DFT results

| Formula | Space group | Case | Method | Remark | Result |
|---|---|---|---|---|---|
| wurtzite GaN | P63mc | interstitial F, net spin 1 μB at charge 0 and 0 μB at charge -1 | DFT-HSE06 | one charge is never the lowest (negative U); such values missed their lab check | effective phonon energy ħΩ in charge state 0, along the 0/-1 configuration coordinate 20 meV; structural relaxation energy of the q = -1 state from the atomic positions of the q = 0 state 1.98 eV; Huang–Rhys S of the final charge state -1 after a vertical transition at the geometry of charge state 0 47; effective phonon energy ħΩ in charge state -1, along the 0/-1 configuration coordinate 40 meV; photoluminescence linewidth at 0 K for recombination of a conduction-band electron with the defect in charge state 0 0.38 eV |
| diamond cubic Si | Fd-3m | substitutional Sc, spin magnetic moments of 0 and 1 μB in charge states +1 and 0, respectively, metastable in charge state +1 | DD-r2SCAN | one charge would lose its carrier to a band; such values missed their lab check | effective phonon energy ħΩ in charge state +1, along the +1/0 configuration coordinate 13 meV; structural relaxation energy of the q = 0 state from the atomic positions of the q = +1 state 0.21 eV; Huang–Rhys S of the final charge state 0 after a vertical transition at the geometry of charge state +1 19; effective phonon energy ħΩ in charge state 0, along the +1/0 configuration coordinate 11 meV; photoluminescence linewidth at 0 K for recombination of a conduction-band electron with the defect in charge state +1 0.07 eV |
| zincblende SiGe | - | B at an interstitial site, ordered alloy, total magnetic moment 1 μB for q = 0 and 0 μB for q = -1, metastable configuration for q = 0 | DFT-r2SCAN | one charge is never the lowest (negative U); such values missed their lab check | effective phonon energy ħΩ in charge state 0, along the 0/-1 configuration coordinate 11 meV; structural relaxation energy of the q = -1 state from the atomic positions of the q = 0 state 0.30 eV; Huang–Rhys S of the final charge state -1 after a vertical transition at the geometry of charge state 0 24; effective phonon energy ħΩ in charge state -1, along the 0/-1 configuration coordinate 12 meV; photoluminescence linewidth at 0 K for recombination of a conduction-band electron with the defect in charge state 0 0.12 eV |
| InGaZnO4 | P2/m | Li on Zn's site, with its cations ordered, net spin 1 μB at charge 0 and 0 μB at charge -1 | DFT-HSE06 | such values missed their lab check | effective phonon energy ħΩ in charge state 0, along the 0/-1 configuration coordinate 24 meV; structural relaxation energy of the q = -1 state from the atomic positions of the q = 0 state 1.39 eV; Huang–Rhys S of the final charge state -1 after a vertical transition at the geometry of charge state 0 42; effective phonon energy ħΩ in charge state -1, along the 0/-1 configuration coordinate 29 meV; photoluminescence linewidth at 0 K for recombination of a conduction-band electron with the defect in charge state 0 0.46 eV |
| monoclinic HfO2 | - | La–H defect pair (La(Hf)–H(i)), spin magnetic moments of 1 and 0 μB in charge states +1 and 0, respectively, metastable in charge state 0 | DFT-HSE06 | such values missed their lab check | effective phonon energy ħΩ in charge state +1, along the +1/0 configuration coordinate 25 meV; structural relaxation energy of the q = 0 state from the atomic positions of the q = +1 state 1.54 eV; Huang–Rhys S of the final charge state 0 after a vertical transition at the geometry of charge state +1 48; effective phonon energy ħΩ in charge state 0, along the +1/0 configuration coordinate 28 meV; photoluminescence linewidth at 0 K for recombination of a conduction-band electron with the defect in charge state +1 0.61 eV |
| α-quartz SiO2 | - | C-for-O substitution, spin magnetic moments of 1 and 2 μB in charge states +1 and 0, respectively, metastable in charge state +1 | DFT-r2SCAN | one charge is never the lowest (negative U); such values missed their lab check | effective phonon energy ħΩ in charge state +1, along the +1/0 configuration coordinate 32 meV; structural relaxation energy of the q = 0 state from the atomic positions of the q = +1 state 1.12 eV; Huang–Rhys S of the final charge state 0 after a vertical transition at the geometry of charge state +1 23; effective phonon energy ħΩ in charge state 0, along the +1/0 configuration coordinate 38 meV; photoluminescence linewidth at 0 K for recombination of a conduction-band electron with the defect in charge state +1 0.64 eV |
| monoclinic ZrO2 | - | Si-for-Zr substitution, spin magnetic moments of 1 and 0 μB in charge states +1 and 0, respectively, metastable in charge state +1 | DD-r2SCAN | such values missed their lab check | effective phonon energy ħΩ in charge state +1, along the +1/0 configuration coordinate 36 meV; structural relaxation energy of the q = 0 state from the atomic positions of the q = +1 state 1.54 eV; Huang–Rhys S of the final charge state 0 after a vertical transition at the geometry of charge state +1 34; effective phonon energy ħΩ in charge state 0, along the +1/0 configuration coordinate 41 meV; photoluminescence linewidth at 0 K for recombination of a conduction-band electron with the defect in charge state +1 0.65 eV |
| hexagonal La2O3 | - | Zn-for-La substitution, N↑ − N↓ equivalent to 2 μB at q = +1 and 1 μB at q = 0 | DD-r2SCAN | the same atoms are lower as another defect; such values missed their lab check | effective phonon energy ħΩ in charge state +1, along the +1/0 configuration coordinate 22 meV; structural relaxation energy of the q = 0 state from the atomic positions of the q = +1 state 1.18 eV; Huang–Rhys S of the final charge state 0 after a vertical transition at the geometry of charge state +1 40; effective phonon energy ħΩ in charge state 0, along the +1/0 configuration coordinate 25 meV; photoluminescence linewidth at 0 K for recombination of a conduction-band electron with the defect in charge state +1 0.47 eV |
| monoclinic Ga2O3 | - | Li-for-Ga substitution, Ga sublattice position coordinated by 4 O atoms, mean separation 1.84 Å, total spin magnetization 2 μB (charge state 0), 1 μB (charge state -1) | DFT-r2SCAN | such values missed their lab check | effective phonon energy ħΩ in charge state 0, along the 0/-1 configuration coordinate 26 meV; structural relaxation energy of the q = -1 state from the atomic positions of the q = 0 state 0.83 eV; Huang–Rhys S of the final charge state -1 after a vertical transition at the geometry of charge state 0 23; effective phonon energy ħΩ in charge state -1, along the 0/-1 configuration coordinate 28 meV |
| β-Si3N4 | P63/m | Zn-for-Si substitution, N↑ − N↓ equivalent to 2 μB at q = 0 and 1 μB at q = -1 | DD-r2SCAN | such values missed their lab check | effective phonon energy ħΩ in charge state 0, along the 0/-1 configuration coordinate 57 meV; structural relaxation energy of the q = -1 state from the atomic positions of the q = 0 state 0.89 eV; Huang–Rhys S of the final charge state -1 after a vertical transition at the geometry of charge state 0 12; effective phonon energy ħΩ in charge state -1, along the 0/-1 configuration coordinate 66 meV; photoluminescence linewidth at 0 K for recombination of a conduction-band electron with the defect in charge state 0 0.63 eV |
| zinc-blende InP | F-43m | Li on In's site, net spin 0 μB at charge 0 and 1 μB at charge -1 | DFT-HSE06 | one vibration describes it poorly; such values missed their lab check | effective phonon energy ħΩ in charge state 0, along the 0/-1 configuration coordinate 33 meV; effective phonon energy ħΩ in charge state -1, along the 0/-1 configuration coordinate 23 meV |
| HfZrO4 | Pc | Ga on Hf's site, net spin 2 μB at charge +1 and 1 μB at charge 0, in a metastable form at charge +1 | DFT-r2SCAN | the same atoms are lower as another defect; one charge would lose its carrier to a band; such values missed their lab check | effective phonon energy ħΩ in charge state +1, along the +1/0 configuration coordinate 18 meV; structural relaxation energy of the q = 0 state from the atomic positions of the q = +1 state 0.71 eV; Huang–Rhys S of the final charge state 0 after a vertical transition at the geometry of charge state +1 18; effective phonon energy ħΩ in charge state 0, along the +1/0 configuration coordinate 30 meV; photoluminescence linewidth at 0 K for recombination of a conduction-band electron with the defect in charge state +1 0.46 eV |
| wurtzite ZnO | P63mc | Mn on Zn's site, net spin 3 μB at charge +2 and 4 μB at charge +1 | HISS | such values missed their lab check | effective phonon energy ħΩ in charge state +2, along the +2/+1 configuration coordinate 49 meV; structural relaxation energy of the q = +1 state from the atomic positions of the q = +2 state 1.41 eV; Huang–Rhys S of the final charge state +1 after a vertical transition at the geometry of charge state +2 28; effective phonon energy ħΩ in charge state +1, along the +2/+1 configuration coordinate 48 meV; photoluminescence linewidth at 0 K for recombination of a conduction-band electron with the defect in charge state +2 0.68 eV |
| hafnon (HfSiO4) | - | Al-for-Si substitution, N↑ − N↓ equivalent to 2 μB at q = +1 and 1 μB at q = 0 | HISS | the same atoms are lower as another defect; such values missed their lab check | effective phonon energy ħΩ in charge state +1, along the +1/0 configuration coordinate 30 meV; structural relaxation energy of the q = 0 state from the atomic positions of the q = +1 state 1.42 eV; Huang–Rhys S of the final charge state 0 after a vertical transition at the geometry of charge state +1 36; effective phonon energy ħΩ in charge state 0, along the +1/0 configuration coordinate 34 meV; photoluminescence linewidth at 0 K for recombination of a conduction-band electron with the defect in charge state +1 0.54 eV |